DFT results

Compound; Symmetry; System; Method; Surface energy [J/m^2]
K₂LiVO₄; C2/m; (111) facet; r2SCAN; 0.39